{"formula": "Zn5Hg3S7Se", "sg": "P3m1", "xc": "HSE06", "calculated smallest direct gap [eV]": 1.318}
{"formula": "Fr2NbSeCl5", "sg": "I4mm", "xc": "HSE06", "calculated smallest direct gap [eV]": 2.764}
{"formula": "Al4GaAsSb4", "sg": "R3m", "case": "(0001) biaxial strain, ε = -1.5%", "xc": "HISS", "calculated smallest direct gap [eV]": 0.827, "energy relative to the unstrained cell [meV/atom]": 5.469, "mean in-plane stress, positive in tension [GPa]": -2.163}
{"formula": "Cu2ZnSiS4", "sg": "Pmn21", "case": "+1.5% uniaxial strain along [001]", "xc": "HSE06", "calculated smallest direct gap [eV]": 2.683, "experimental value": "unstrained Cu2ZnSiS4 (wurtz-stannite, Pmn21): smallest direct gap = 3.32 eV (300 K)"}